Simulation summary

With r2SCAN meta-GGA, we obtain for Al replacing Hf in the TiN(001)/m-HfO2(010)/TiN(001) stack with 3.7 additional O per square nanometre (5.9 Å from the electrode's outer plane at interface 1, in the monoclinic HfO2, at a site bonded to 7 O, 9.4×10¹³ per cm²) (remark: one site in one model) a defect charge state in electronic equilibrium with the electrode of -1 e, a Bader electron transfer from the defect to the electrode of -0.43, a net Bader charge of the Al atom of 2.60 e and a closest-neighbor bond length of the Al atom, to O of 1.9 Å.